| compound | space group | case | theory | remark | log10 of the solubility in H atoms per host atom (100 °C) | log10 of the solubility in H atoms per host atom (400 °C) | log10 of the solubility in H atoms per host atom (800 °C) |
|---|---|---|---|---|---|---|---|
| cubic Au | Fm-3m | H–vacancy complex, equilibrated vacancies, P_H₂ = 1 bar, provided no compound phase forms | PBEsol on rescaled r²SCAN geometries | not checked against measurements | -15.6 | -9.7 | -7.0 |
| hexagonal vanadium silicide VSi₂ | P6₂22 | H interstitial (Hᵢ), p(H₂) = 1 bar, compound formation neglected | RPBE on rescaled r²SCAN geometries | not checked against measurements | -17.9 | -11.6 | -8.6 |
| Ag | Fm-3m | H trapped at a vacancy, vacancies in equilibrium, under 1 bar of H2, if no compound forms | PBEsol on rescaled r²SCAN geometries | not checked against measurements | -17.5 | -10.6 | -7.4 |
| Os | P63/mmc | H trapped at a vacancy, vacancies in equilibrium, under 1 bar of H2, if no compound forms | r2SCAN meta-GGA | not checked against measurements | -47.7 | -27.8 | -18.6 |
| cubic W | Im-3m | H–vacancy complex, equilibrated vacancies, P_H₂ = 1 bar, provided no compound phase forms | PBEsol on rescaled r²SCAN geometries | not checked against measurements; it has a very soft mode at the vacancy, so its vibrations are rough | -41.6 | -23.9 | -15.7 |
| cubic zirconium carbide ZrC | Fm-3m | H interstitial (Hᵢ), p(H₂) = 1 bar, compound formation neglected | r²SCAN+rVV10 on rescaled r²SCAN geometries | not checked against measurements | -11.9 | -8.0 | -6.2 |
| cubic titanium carbide TiC | Fm-3m | H interstitial (Hᵢ), p(H₂) = 1 bar, compound formation neglected | r2SCAN meta-GGA | not checked against measurements | -17.3 | -11.0 | -8.1 |
| cubic Os-Al compound OsAl | Pm-3m | H interstitial (Hᵢ), p(H₂) = 1 bar, compound formation neglected | RPBE on rescaled r²SCAN geometries | not checked against measurements | -13.3 | -8.6 | -6.5 |